compound & space group & system & functional & remark & result \\
\hline
NiPtSi$_2$ & Pmn2$_1$, #31 & (100) face, 7.0 Å thin film & DFT-LDA & - & electronic density of states near the Fermi level (within about 0.2 eV) 0.401 states/eV per atom \\
HfNZr & Pmn2$_1$, #31 & (100) face, 6.6 Å thin film & DFT-LDA & - & electronic density of states near the Fermi level (within about 0.2 eV) 0.881 states/eV per atom \\
hafnium indium carbide MAX phase & - & zinc dopant on an indium site, substitution level 1/8 & rev-vdW-DF2 & - & electronic density of states near the Fermi level (within about 0.4 eV) 0.305 states/eV per atom \\
β-CdH$_2$O$_2$ & - & neutral interstitial cadmium, biaxially strained by +1% in the (0001) plane (ordered-cell indices), supercell of 45 atoms, chemical potentials of the pure elements & DFT-LDA & doubtful: it includes the strain energy of another functional's geometry & formation enthalpy 1.0 eV \\
ordered AlSe$_{0.5}$S$_{0.5}$ & R3m, #160 & neutral sulfur antisite on the selenium site, 28-atom simulation cell, with respect to the elemental phases & MACE-MPA-0+D3(BJ) (machine-learned potential) & - & formation enthalpy -0.6 eV \\
trirutile magnesium antimonate & - & (100) face, 7.1 Å thin film & r2SCAN meta-GGA & - & ionization energy 8.6 eV \\
D03 trimanganese silicide & - & neutral vacancy on the manganese sublattice (next to 4 Mn and 4 Si), 32 atoms/cell & DFT (PBEsol) & doubtful & average displacement of first-nearest-neighbor atoms away from the defect site -0.112 Å; largest displacement magnitude among host-lattice atoms 0.157 Å \\
ordered Hf$_{0.5}$Ti$_{0.5}$O$_2$ & Pmn2$_1$, #31 & neutral vacancy on the titanium sublattice, 24-atom simulation cell, with respect to the elemental phases & vdW-DF2 & - & formation enthalpy 15.2 eV \\
BiSbTe$_3$ & C2/m, #12 & 2D form, layer count 2 & vdW-DF-cx & - & ionization energy 4.9 eV \\
tantalum monocarbide & - & thin film exposing the (11$\bar{2}$0) face, roughly 11 Å in thickness, outermost C sites occupied by Ge & DFT-LDA & - & work function Φ 5.0 eV \\
B$_2$CS & R3m, #160 & (11$\bar{2}$0) face, 7.2 Å thin film & DFT (PBEsol) & - & E$_{vac}$ − E$_{CBM}$ 4.3 eV \\
PbSe$_2$Sn & R$\bar{3}$m, #166 & (11$\bar{2}$0) face, 17.3 Å thin film & r2SCAN meta-GGA & - & E$_{surf}$ 0.3 J m⁻² \\